First-principles data

When an O atom (neighbours Zn at 1.96 Å (which has 4 O), Zn at 2.03 Å (4 O), Zn at 2.05 Å (4 O), Zn at 2.10 Å (4 O)) in amorphous GaZnO_x (Ga/Zn = 1/5) (pristine, quenched model 2, 1 eV broadening, energies calibrated against the measured ZnO peak) is calculated with r2SCAN with half a core hole (remark: not checked against measurements; a learned potential made the glass), the maximum cross-section σ_max of the 1st of 3 O K-edge absorption peaks is 1.15 Mb, the σ_peak (O K-edge, 2nd of 3 peaks) is 0.96 Mb and the O K-edge XAS peak height (absolute cross section, 3rd of 3 peaks) is 0.47 Mb.
When an O atom (of a hydroxyl; neighbours Ga at 2.03 Å (which has 5 O), Ga at 2.05 Å (6 O), Ga at 2.28 Å (6 O); H at 0.978 Å; 0.98 Å from the defect) at interstitial H (charge +1; as a hydroxyl; nearest metals Ga at 2.4 Å, Ga at 2.5 Å, In at 2.7 Å, Ga at 2.9 Å and Ga at 3.0 Å) in a-In–Ga–Zn–O with cation ratio In:Ga:Zn = 2:3:1 (broadening = 1 eV, energy calibrated to expt. ZnO peak) is calculated with LAK with a full core hole on r2SCAN geometries (remark: not checked against measurements; a learned potential made the glass), the maximum cross-section σ_max of the 1st of 2 O K-edge absorption peaks is 1.76 Mb and the σ_peak (O K-edge, 2nd of 2 peaks) is 1.19 Mb.
We ran LAK with a full core hole on r2SCAN geometries on an O atom (neighbours Zn at 1.88 Å (which has 3 O), Ga at 1.90 Å (4 O), Zn at 1.99 Å (4 O), In at 2.21 Å (6 O)) in amorphous InGaZnO4 of low density (5.53 g/cm³) (defect-free, quenched sample 5, 1 eV broadening, energy scale calibrated to ZnO's measured peak) (remark: not checked against measurements; a learned potential made the glass) and found that its maximum cross-section σ_max of the 1st of 4 O K-edge absorption peaks is 1.10 Mb, its σ_peak (O K-edge, 2nd of 4 peaks) is 1.13 Mb, its O K-edge XAS peak height (absolute cross section, 3rd of 4 peaks) is 0.63 Mb and its maximum cross-section of the 4th of 4 peaks in the O K-edge absorption spectrum is 0.35 Mb.
When an O atom (neighbours Ga at 1.88 Å (which has 3 O), In at 2.07 Å (5 O), In at 2.10 Å (6 O); 2.94 Å from the defect) at an O vacancy (charge 0; the missing O was bonded to 2 In, 1 Ga and 1 Zn; nearest metals Ga at 1.4 Å, In at 2.0 Å, In at 2.2 Å, Zn at 2.6 Å and Ga at 3.2 Å) in amorphous In-Ga-Zn oxide (In:Ga:Zn = 3:1:1) (1 eV broadening, energy scale calibrated to ZnO's measured peak) is calculated with r2SCAN with half a core hole (remark: not checked against measurements; a learned potential made the glass; it may ionize in a larger cell), the maximum cross-section σ_max of the 1st of 2 O K-edge absorption peaks is 0.82 Mb and the σ_peak (O K-edge, 2nd of 2 peaks) is 1.15 Mb.
We ran r2SCAN with half a core hole on an O atom (neighbours Ga at 1.80 Å (which has 4 O), Ga at 1.85 Å (4 O), In at 2.31 Å (6 O)) in a-In–Ga–Zn–O with cation ratio In:Ga:Zn = 1:4:1 (pristine, quenched model 6, 1 eV broadening, energies calibrated against the measured ZnO peak) (remark: not checked against measurements; a learned potential made the glass) and found that its maximum cross-section σ_max of the 1st of 4 O K-edge absorption peaks is 0.97 Mb, its σ_peak (O K-edge, 2nd of 4 peaks) is 0.96 Mb, its O K-edge XAS peak height (absolute cross section, 3rd of 4 peaks) is 1.08 Mb and its maximum cross-section of the 4th of 4 peaks in the O K-edge absorption spectrum is 0.68 Mb.
When an O atom (neighbours Zn at 1.93 Å (which has 4 O), Zn at 1.97 Å (4 O), In at 2.08 Å (5 O)) in amorphous In-Zn oxide (In:Zn = 1:5) (defect-free, quenched sample 1, 1 eV broadening, energy scale calibrated to ZnO's measured peak) is calculated with r2SCAN with half a core hole (remark: not checked against measurements; a learned potential made the glass), the maximum cross-section σ_max of the 1st of 2 O K-edge absorption peaks is 1.31 Mb and the σ_peak (O K-edge, 2nd of 2 peaks) is 0.51 Mb.
When an O atom (neighbours Ga at 1.85 Å (which has 4 O), In at 2.08 Å (5 O), In at 2.31 Å (5 O); 2.19 Å from the defect) at an O vacancy (charge +2; the missing O was bonded to 2 In and 2 Ga; nearest metals In at 2.1 Å, Ga at 2.2 Å, In at 2.2 Å, Ga at 2.5 Å and Ga at 3.7 Å) in amorphous InGaO_x (In/Ga = 2/1) (broadening = 1 eV, energy calibrated to expt. ZnO peak) is calculated with r2SCAN with half a core hole (remark: not checked against measurements; a learned potential made the glass), the maximum cross-section σ_max of the 1st of 3 O K-edge absorption peaks is 1.12 Mb, the σ_peak (O K-edge, 2nd of 3 peaks) is 0.90 Mb and the O K-edge XAS peak height (absolute cross section, 3rd of 3 peaks) is 0.45 Mb.
When an O atom (neighbours Zn at 2.17 Å (which has 5 O), In at 2.27 Å (5 O), In at 2.28 Å (5 O), In at 2.30 Å (5 O), In at 2.31 Å (6 O); 2.33 Å from the defect) at an O vacancy (charge 0; the missing O was bonded to 3 In; nearest metals In at 1.7 Å, In at 2.3 Å, In at 2.5 Å, In at 3.0 Å and In at 3.2 Å) in amorphous InZnO_x (In/Zn = 2/1) (broadening = 1 eV, energy calibrated to expt. ZnO peak) is calculated with LAK with a full core hole on r2SCAN geometries (remark: not checked against measurements; a learned potential made the glass; the structure isn't a minimum in HSE06), the maximum cross-section σ_max of the 1st of 3 O K-edge absorption peaks is 0.89 Mb, the σ_peak (O K-edge, 2nd of 3 peaks) is 0.65 Mb and the O K-edge XAS peak height (absolute cross section, 3rd of 3 peaks) is 0.45 Mb.